r²SCAN+rVV10 gives KCuSe (Cmcm) a mean K Bader volume of 22.9 Å3, a mean Cu Bader volume of 20.5 Å3 and a mean Se Bader volume of 43.0 Å3.
r²SCAN+rVV10 predicts that C16H10Cl2N2O4 (P2_1/c) has a C 2p PDOS per atom integrated over occupied states of 2.4, a VBM-referenced center of mass of the occupied C 2p partial DOS of -5.92 eV, a H 1s PDOS per atom integrated over occupied states of 0.6, a VBM-referenced center of mass of the occupied H 1s partial DOS of -7.27 eV, an O 2p PDOS per atom integrated over occupied states of 4.6 and a VBM-referenced center of mass of the occupied O 2p partial DOS of -3.73 eV.
DFT-HSE06 predicts that AsPS3 (Ima2) has a calculated VBM–CBM gap of 2.40 eV.
DFT-r2SCAN gives Pr2SiO4Te (Pbcm) a single-crystal elastic constant C44 of 55.4 GPa, a single-crystal elastic constant C55 of 50.7 GPa and a single-crystal elastic constant C66 of 50.8 GPa.
r²SCAN+U predicts that Rb2CaVF6 (Fm-3m) has a Rb 4p PDOS per atom integrated over occupied states of 6.0, a VBM-referenced center of mass of the occupied Rb 4p partial DOS of -11.90 eV, a V 3d PDOS per atom integrated over occupied states of 3.4, a VBM-referenced center of mass of the occupied V 3d partial DOS of -0.80 eV, a F 2p PDOS per atom integrated over occupied states of 5.8 and a VBM-referenced center of mass of the occupied F 2p partial DOS of -6.03 eV.
DFT-r2SCAN gives RbKTeF6 (P3) a Te 5p PDOS per atom integrated over occupied states of 1.5, a VBM-referenced center of mass of the occupied Te 5p partial DOS of -5.35 eV, a F 2p PDOS per atom integrated over occupied states of 5.7 and a VBM-referenced center of mass of the occupied F 2p partial DOS of -3.13 eV.
DFT-r2SCAN gives LaPt2GaGe (P4/nmm) a heat of formation of -1.06 eV/atom.
DFT-r2SCAN predicts that ScZr3Nb (P-1) has a heat of formation of 0.08 eV/atom.